HSE06 ΔSCF on r2SCAN+rVV10 geometries run on pristine β-Si3N4(0001), F atom (in F4Mo; bonded to Mo; F-Mo 1.83 Å; one of 2 alike) of reacted MoF6 (split into F3Mo (on N) and 3 × F (on Si)), at a coverage of 0.67/nm² (remark: its lab check passed, but had no case like this; the surface is metastable, as it has a lower form; other products may be lower; less sure, as electrons probably drifted into a level that the hole pulls down) finished: F 1s core-level binding energy (CLBE, from the surface's pre-adsorption vacuum level, aligned to one measured peak) = 691.24 eV
PBEsol ΔSCF on r2SCAN+rVV10 geometries run on partially F-terminated AlN(0001) (three F to every four top Al atoms), surface F atom (bonded to Al; 0.1 Å below the adsorbate-free surface's top heavy atom; one of 2 alike) beside reacted SiH2Cl2 (split into ClH2Si (on Al and F) and Cl (on Al)), at a coverage of 1.00/nm² (remark: its lab check passed, but had no case like this; the slab has an unscreened polarization field; the slab's own field lowers the top's lines by roughly 0.55 eV against the substrate's; other products may be lower) finished: F 1s core-level binding energy (CLBE, from the surface's pre-adsorption vacuum level, aligned to one measured peak) = 690.59 eV